DFT results

r2SCAN run on Ga4(OH)8Cl3F in P1 finished: calculated band gap = 4.08 eV
HSE06 run on rhombohedral Mg9Zn3GeSe13 in R3, #146 finished: calculated band gap = 2.21 eV
HSE06 run on monoclinic ErSiBO5 in P21/c, #14 (remark: 4f levels left out) finished: calculated band gap = 7.29 eV
HSE06 run on Ba3Sc4O9 in R-3 finished: calculated band gap = 5.19 eV
an optimally tuned hybrid with spin-orbit coupling run on trigonal lithium silver gallium oxide (LiAgGa2O4) in P-3m1, #164 finished: calculated band gap = 3.65 eV
HSE06 run on Sr2TiGeO6 in P4/mmm finished: calculated band gap = 3.35 eV
r2SCAN run on rhombohedral gold scandium oxide (AuScO2) in R-3m, #166 finished: calculated band gap = 2.22 eV
r2SCANh run on tetragonal Ba4Sb2Te in I-42d, #122 finished: calculated band gap = 1.79 eV